Simulation summary

Compound  System  Functional  Remark  Result
clean W(110)  reaction HfCl4 → HfCl4* (between the inhibitors) at a full inhibitor layer of (dimethylamino)trimethylsilane (bound by SiMe3(NMe2) → SiC5H14N* + ½ H2; 2.0 per nm²), in-plane cell area 1.48 nm²  optB88-vdW//r²SCAN+rVV10  not checked against measurements; the inhibitors move aside, over an unknown barrier  reaction energy to the adsorbed products, relative to the separated reactants -1.50 eV
amorphous Ga-Zn oxide (Ga:Zn = 1:2)  O atom (bonded to 1 Ga and 2 Zn; 3.03 Å from the defect) at an O vacancy (charge 0; the missing O was bonded to 2 Ga and 2 Zn; nearest metals Ga at 1.6 Å, Ga at 1.7 Å, Zn at 2.6 Å, Zn at 2.8 Å and Zn at 3.3 Å)  DFT (r2SCAN)  such values missed their lab check; a learned potential made the glass; includes a lasting rearrangement of the glass  ¹⁷O quadrupolar coupling constant C_Q 4.57 MHz; quadrupolar asymmetry 0.63